DFT results

Fr2ZrS3 in No. 63 / HSE / calculated smallest direct gap: 2.76 eV / calculated electronic band gap E_g with SOC included: 2.76 eV / calculated SOC-corrected minimum direct gap: 2.76 eV